Q: What does GGA-PBEsol give for the (10-10) surface of Ti3NbIn2N2 [P3m1]?
A: The surface energy σ is 1.68 J m-2.

Q: What does r²SCAN give for the (100) surface of Sc2Ni6B [Fm-3m]?
A: The surface energy σ is 2.10 J m-2.

Task: estimate the GGA-PBEsol result for HfZrC(110) surface [Imma].
Answer: surface energy σ 2.02 J m-2

Task: estimate the r²SCAN+rVV10 result for Cu4Te3S(100) surface [Pmn21] (remark: perhaps lowered by a distortion).
Answer: surface energy σ 0.47 J m-2

Q: What does r²SCAN give for Hf2Zn(103) surface [I4/mmm]?
A: The surface energy σ is 1.91 J m-2.

Task: estimate the r²SCAN result for the (110) surface of Fe2MoAl [Fm-3m].
Answer: surface energy σ 2.27 J m-2

Task: estimate the r²SCAN+rVV10 result for Pb3CdSe4(01-12) surface [R-3m].
Answer: surface energy σ 0.54 J m-2

Task: estimate the r²SCAN result for Mn9Fe4Ga11(010) surface [Cmmm].
Answer: surface energy σ 1.44 J m-2

Q: What does r²SCAN give for AgAsO3(0001) surface [R-3]?
A: The surface energy σ is 0.54 J m-2.

Task: estimate the r²SCAN result for Zr3Zn11(013) surface [Immm] (remark: perhaps lowered by a distortion).
Answer: surface energy σ 1.64 J m-2

Q: What does r²SCAN give for Ca8Y(411) surface [I4/mmm]?
A: The surface energy σ is 0.59 J m-2.

Task: estimate the r²SCAN result for the (121) surface of ThNi5P2 [Immm] (no spin).
Answer: surface energy σ 1.54 J m-2

Q: What does r²SCAN give for ditungsten trinitride(130) surface [Cm]?
A: The surface energy σ is 2.57 J m-2.

Q: What does r²SCAN give for MgGa(110) surface [I41/a]?
A: The surface energy σ is 0.70 J m-2.

Q: What does r²SCAN+rVV10 give for the (11-1) surface of Ca3TeO6 [P21/c]?
A: The surface energy σ is 1.51 J m-2.

Q: What does r²SCAN+rVV10 give for Ca5Y3S8(01-12) surface [R-3m]?
A: The surface energy σ is 0.73 J m-2.

Q: What does r²SCAN give for Mn12Ge5(10-14) surface [R32]?
A: The surface energy σ is 1.36 J m-2.

Q: What does r²SCAN give for NbSi(211) surface [Pnma]?
A: The surface energy σ is 1.59 J m-2.

Task: estimate the r²SCAN result for the (110) surface of Fe3Zn5 [Cmmm].
Answer: surface energy σ 1.62 J m-2

Q: What does r²SCAN give for the (51-2) surface of CuCdGaS3 [Cm]?
A: The surface energy σ is 0.50 J m-2.

Task: estimate the r²SCAN result for ZnHfO3(01-15) surface [R-3c].
Answer: surface energy σ 1.41 J m-2

Task: estimate the r²SCAN result for Lu3Os4Si13(100) surface [Pm-3n].
Answer: surface energy σ 1.57 J m-2

Task: estimate the r²SCAN result for KFe2Al3Si2O10(OH)2(001) surface [P1] (remark: may be polar).
Answer: surface energy σ 0.66 J m-2

Q: What does r²SCAN give for epsilon-Cu3Sn(001) surface [Pmmn]?
A: The surface energy σ is 0.89 J m-2.

Task: estimate the r²SCAN result for Fe2Ir3(001) surface [I4/mmm].
Answer: surface energy σ 2.88 J m-2

Q: What does r²SCAN give for Nb3Al2(201) surface [P4/mbm]?
A: The surface energy σ is 2.46 J m-2.

Q: What does r²SCAN give for LaPtCuGe2(112) surface [P4/nmm]?
A: The surface energy σ is 1.12 J m-2.

Task: estimate the r²SCAN result for Y3CuSiS7(30-31) surface [P63].
Answer: surface energy σ 0.75 J m-2

Q: What does r²SCAN give for CoGaSn(001) surface [Pnma]?
A: The surface energy σ is 1.06 J m-2.

Q: What does r²SCAN+rVV10 give for the (114) surface of MnSn4 [I4/mmm]?
A: The surface energy σ is 0.76 J m-2.

Q: What does r²SCAN+rVV10 give for HgInAsSe(001) surface [P-4m2]?
A: The surface energy σ is 0.26 J m-2.

Q: What does r²SCAN+rVV10 give for Sm4InSe2(130) surface [Cmcm]?
A: The surface energy σ is 0.89 J m-2.